First-principles data

Sc3Rh3Ge2Si in P-62m
functional: r²SCAN
mean Bader basin volume (Sc): 10.5 Å³
mean Bader basin volume (Rh): 19.8 Å³
mean Bader basin volume (Ge): 20.5 Å³
mean Bader basin volume (Si): 12.8 Å³